Simulation summary

Within hybrid DFT (HSE06), the (100) surface plane of tetragonal GaVO4 (I-4, #82) (top layer O, then O and GaV, from the bulk band edges) is found to have an ionization potential of 9.81 eV.

The (101) surface plane of tetragonal ordered Sn0.25Ge0.5Si0.25 (I-42d, #122) (top layer Ge, then Sn, from the bulk band edges) was studied in DFT (r2SCAN), where its ionization potential equals 4.43 eV.

Within r²SCAN with HSE06 band edges, a lithium-on-calcium substitution (Li_Ca) in orthorhombic Ca2HfO4 (Pbam, #55) (in the growth environment that most promotes this defect) is found to have a defect formation energy with EF halfway between the VBM and CBM of 0.19 eV.

Within DFT (r2SCAN), the (001) surface of La2PdGa7 (P4mm) (ending in half a plane of La over Ga) is found to have a surface energy γ̄ (mean of top and bottom surfaces) of 1.16 J/m² and an isotropic part of the mean tensile surface stress of 1.2 N/m.

The complex formed by a carbon-on-oxygen substitution and a tantalum-on-zirconium substitution (C_O–Ta_Zr) in monoclinic ZrO2 was studied in DFT (r2SCAN) (remark: the host may rearrange around C_O(+4)), where its E_bind (C_O^{+4} + Ta_Zr^{+1} ⇌ (C_O-Ta_Zr)^{+5}, positive if bound) equals -0.25 eV.

An arsenic-on-tin substitution (As_Sn) in half-Heusler ZrNiSn (F-43m, #216) was studied in hybrid DFT (HSE06) (remark: further charges may be stable), where its (0/+1) level relative to the valence band maximum equals 0.57 eV and its (0/+1) level's depth below the conduction band minimum equals 0.01 eV.

Within DFT (r2SCAN), the (010) surface of Ba2WO3F4 (Cc) (ending in BaO over F, from the bulk band edges) is found to have an ionization potential of 7.83 eV.

A zinc-on-lithium substitution (Zn_Li) in orthorhombic Li2MgBr4 (Cmmm, #65) was studied in r²SCAN with HSE06 band edges, where its 300 K emission peak width (FWHM) for capture of a VBM hole by the 0 charge state equals 0.59 eV.

Within DFT (r2SCAN), the (101) surface plane of marcasite FeTe2 (Pnnm, #58) (top layer Te, then Fe, from the bulk band edges) is found to have a CBM depth below vacuum of 4.12 eV.

Within hybrid DFT (HSE06), the (010) surface plane of monoclinic Ba2V2O7 (C2/m, #12) (top layer Ba, then 2 O, from the bulk band edges) is found to have an ionization potential of 5.87 eV.

Within DFT (r2SCAN), the (010) surface of Y2Al3Si2 (C2/m) (ending in Y2Al3Si2 over Y2Al3Si2) is found to have a work function Φ of 3.90 eV.

Within DFT (r2SCAN), the (10-10) surface plane of hexagonal UNiAl (P-62m, #189) (top layer UNiAl, then Al and, on the other side, top layer Al, then Ni) is found to have a surface energy γ̄ (mean of top and bottom surfaces) of 1.69 J/m² and an isotropic part of the mean tensile surface stress of 1.1 N/m.

Within r²SCAN with HSE06 band edges, Se on P's site in pyrite-type PtP2 (Pa-3) (in the growth that favours it most) (remark: further charges may be stable) is found to have a defect formation energy with EF halfway between the VBM and CBM of 0.62 eV.

Within r²SCAN+rVV10, the (112) surface plane of tetragonal CsAuI3 perovskite (top layer I, then I and Cs2Au2I2, from the bulk band edges) is found to have a CBM depth below vacuum of 5.43 eV.

Within hybrid DFT (HSE06), the complex formed by a magnesium-on-gallium substitution and a vacancy on the gallium sublattice (Mg_Ga–V_Ga) in wurtzite GaN (remark: Mg_Ga–v_Ga can rearrange into a lower defect; another spin is within 0.1 eV) is found to have a net spin magnetic moment ms at defect charge -1 of 3 μ_B.

The (112) surface plane of tetragonal Si2BAs (I-42d, #122) (top layer Si, then Si and BAs and, on the other side, top layer BAs, then Si) was studied in DFT (r2SCAN), where its surface energy γ̄ (mean of top and bottom surfaces) equals 1.46 J/m², its unoccupied surface-state depth (Ec − Ess) equals 0.17 eV and its isotropic part of the mean tensile surface stress equals 0.6 N/m.

A neutral vacancy on the boron sublattice (V_B) in orthorhombic PrCr2B6 (Immm, #71) (4h site at (0, 0.14, 0.5), B-rich conditions) was studied in DFT (r2SCAN), where its unrelaxed formation energy E_f equals 2.30 eV and its change in total magnetic moment excluding 4f moments equals 0.1 μ_B.

Within r²SCAN with HSE06 band edges, N vacancy in pyrite-type GeN2 (Pa-3) is found to have a (−2/−1) level relative to the valence band maximum of 2.92 eV, a (−2/−1) level's depth below the conduction band minimum of 0.93 eV, a (−3/−2) level relative to the valence band maximum of 2.96 eV and a (−3/−2) level's depth below the conduction band minimum of 0.90 eV.

The complex formed by an aluminum-on-hafnium substitution and a scandium-on-hafnium substitution (Al_Hf–Sc_Hf) in monoclinic ordered Hf0.5Zr0.5O2 (Pc, #7) (compositionally ordered alloy) was studied in DFT (r2SCAN) (remark: the host may rearrange around Al_Hf–Sc_Hf(0)), where its E_bind (Al_Hf^{0} + Sc_Hf^{0} ⇌ (Al_Hf-Sc_Hf)^{0}, positive if bound) equals 0.90 eV.

Within DFT (r2SCAN), the (101) surface of Ta2AuAl (I4/mmm) (ending in half a plane of Ta over Au) is found to have a work function Φ of 4.17 eV.

Within hybrid DFT (HSE06), the complex formed by a zinc-on-aluminum substitution and a vacancy on the aluminum sublattice (Zn_Al–V_Al) in wurtzite AlN (remark: Zn_Al–v_Al(-4) may not be converged; Zn_Al–v_Al can rearrange into a lower defect; v_Al can rearrange into a lower defect) is found to have an E_bind (n-type limit, EF = Ec, positive if bound) of -1.45 eV.

Within r²SCAN+rVV10, a neutral vacancy on the silver sublattice (V_Ag) in tetragonal Ag2MgSiTe4 (I-42m, #121) (Ag-rich regime) is found to have an unrelaxed formation energy E_f of 0.80 eV.

The complex formed by a chlorine-on-selenium substitution and an indium-on-zinc substitution (Cl_Se–In_Zn) in zinc-blende ZnSe was studied in DFT (r2SCAN), where its (0/+2) level relative to the valence band maximum equals 1.22 eV.

Within r²SCAN+rVV10, hexagonal Sr2NiCu (P63/mmc, #194) is found to have a ΔEf of -0.01 eV atom⁻¹.